First-principles data

Q: What does HSE12s give for C<sub>i</sub><sup>×</sup> in Nb<sub>3</sub>Zn in Pm-3n (simulation box of 32 atoms)?
A: The density of states within about 0.4 eV of the Fermi energy is 0.836 states/eV per atom.

Task: estimate the TASK result for Sc5Co2Ag in Fmmm.
Answer: density of states within about 0.4 eV of the Fermi energy 0.865 states/eV per atom